Computed values

crystal & case & functional & normal stress (at 0% strain) [GPa] & normal stress (at 3% strain) [GPa] & normal stress (at 6% strain) [GPa] & normal stress (at 9% strain) [GPa] & normal stress (at 12% strain) [GPa] & normal stress (at 15% strain) [GPa] \\
\hline
fcc Cu bicrystal with substitutional Ru at its Σ5 (210)[001] symmetric tilt boundary & one Ru per 0.14 nm² of grain boundary, 0 K tensile test along the boundary normal without Poisson contraction, 30-site bicrystal, smallest width 3.6 Å, boundary separation 12 Å, strain referenced to the pristine bicrystal length, tensile positive & PBEsol & -1.1 & 5.4 & 10.7 & 14.7 & 17.6 & 19.8 \\